Calculated properties

| Formula | Symmetry | System | experiment | Method | Remark | Result |
|---|---|---|---|---|---|---|
| chalcopyrite copper indium telluride | - | - | a = 6.179, c = 12.36 Å (tetragonal) | r2SCAN | - | a 6.238 Å; unit-cell edge length c 12.47 Å |
| tetragonal CoIr₉Ti₂ | P4/mmm | Au replacing Ir (site 1 of 4), 1 in 36 | - | PBEsol | not the ground state | a 3.812 Å; unit-cell edge length c 11.46 Å; average nearest-neighbor distance at the 12-coordinate dopant site 2.718 Å; relative change in volume per atom 0.387 % |
| tetragonal SnZn₄GeO₈ | I4̄m2 | - | - | PBEsol | - | a 6.016 Å; unit-cell edge length c 8.504 Å |
| trigonal ZrAgKF₆ | P312 | - | - | HSE06 | - | a 6.112 Å; unit-cell edge length c 5.365 Å |